ωB97X-D3(BJ) predicts that the gas-phase oxidative addition Ir(EtCp)(CO) + CH3CH2I → Ir(C2H5)(EtCp)I(CO) has a q(Ir) (Hirshfeld, product) of 0.17 e.